| Formula | Symmetry | System | Functional | Remark | Theoretical E_gap [eV] |
|---|---|---|---|---|---|
| CaAgSeCl | R-3m | -1.5% biaxial strain in the (0001) plane | TASK | - | 2.8 |
| HfW2O8 | P-3m1 | (0001) in-plane biaxial strain of -0.8% | DD-r2SCANH | - | 6.8 |
| VMn2Zn | P4/mmm | - | PBEsol | doubtful | 0.0 |
| AlB2N3 | Cm | -1% biaxial strain in the (001) plane | AK13 | - | 3.8 |